Within DFT (PBEsol), the trigonal Y₂Pt₄InGa(101̄0) surface (space group P3̄m1) (11.5 Å thick layer) is found to have a DOS within ~0.2 eV of EF of 0.497 states/eV per atom.

the orthorhombic YIr₂B₂(010) surface (space group Fddd) (9.2 Å thick layer) was studied in DFT (PBEsol), where its DOS within ~0.2 eV of EF equals 0.432 states/eV per atom.

Within DFT (r2SCAN), a (010)-cut slab of FeCo₂B (~10 Å thick) is found to have a DOS within ~0.2 eV of EF of 0.555 states/eV per atom, a spin polarisation of the electronic states near the Fermi level of -43.45 % and a maximum spin magnetic moment on a single atom of 2.814 μB.

Within r²SCAN+D3(BJ)+SOC, the trigonal Zr₃NbGa₂C₂(112̄0) surface (space group P3m1) (8.1 Å thick layer) is found to have a DOS within ~0.2 eV of EF of 0.568 states/eV per atom.

the monoclinic Ti₃Sn₂N₅(100) surface (space group C2/m) (10.0 Å thick layer) was studied in DFT (PBEsol), where its DOS within ~0.2 eV of EF equals 0.257 states/eV per atom.

The (11-20) surface of MgNi4P2 (space group R-3m) (3.8 Å film) was studied in SOGGA, where its DOS within ~0.2 eV of EF equals 0.585 states/eV per atom.

The (100) surface of SrMnIrP2 (space group I-4m2) (7.9 Å film) was studied in DFT (r2SCAN), where its DOS within ~0.2 eV of EF equals 0.501 states/eV per atom, its spin polarisation of the electronic states near the Fermi level equals -30.17 % and its maximum spin magnetic moment on a single atom equals 3.112 μB.

Within DFT (PBEsol), the (110) surface of YScCu2 (space group P4/mmm) (9.4 Å film) (remark: doubtful) is found to have a DOS within ~0.2 eV of EF of 0.981 states/eV per atom.